Calculated properties

| formula | symmetry | theory | volume [Å3/atom] |
|---|---|---|---|
| half-Heusler LuPdSb | F-43m | r2SCAN+rVV10 | 22.4 |
| SrY2S4 | No. 63 | DFT (r2SCAN) | 24.8 |